DFT results

Compound & Space group & System & Functional & Ionization potential (IP) [eV] \\
\hline
(010) monoclinic Li$_3$AlGa$_2$O$_6$ surface & Cm & t$_{film}$ = 4.6 Å & r2SCAN & 6.44 \\
(100) tetragonal SrAc$_2$S$_2$H$_4$ surface & I4/mmm & t$_{film}$ = 4.2 Å & HSEsol & 4.71 \\
Li3As & P63/mmc & (0001) surface, 15.6 Å film & PBEsol & 2.96 \\
BaCdBiF & - & (100) film, about 9 Å thick (on the ordered crystal's own axes) & HISS & 3.26 \\